Calculated properties

HISS run on WMo2S5Te, sheet finished: theoretical widest gap in the density of states around E_F = 2.162 eV, theoretical HOMO-LUMO gap = 2.162 eV